Simulation summary

formula; space group; measured; theory; result
ordered Hg₀.₅Cd₀.₅AsP; C2; -; DFT-HSE06; calculated VBM–CBM gap 1.22 eV
Cd2In4Sn2AsP7; Cm; -; r2SCAN+rVV10; net spin moment 0.00 Bohr magnetons per atom
OsIrAl₂; Fm3̄m; -; DFT-r2SCAN; bulk modulus B 254 GPa
Sr2Pd; Pnma; -; DFT-r2SCAN; "electron–phonon coupling constant times mean square phonon energy (r2SCAN, including any spin–orbit correction) 13 meV²; logarithmic average phonon frequency ω_log in r2SCAN, including any spin-orbit correction 5.2 meV"
magnesium germanium nitride (MgGeN₂); I4̄2d; -; DFT-r2SCAN; net spin moment 0.00 Bohr magnetons per atom
CoRuP₂; Pmn2₁; -; r2SCAN, with independent particles; "imaginary part of the film's refractive index at 193 nm 2.70; film n at 193 nm 2.32"
silica (SiO₂); Pna2₁; SiO2 (α-tridymite): density 2.26 g/cm³; DFT-r2SCAN; "mass density 2.26 g/cm3; energy relative to the most stable decomposition products 6 meV per atom"
TaWAs2; P-6m2; -; r2SCAN, with independent particles; "imaginary part of the film's refractive index at 193 nm 2.77; film n at 193 nm 2.47; thickness giving an optical density (OD) of 3 at a wavelength of 193 nm 37 nm"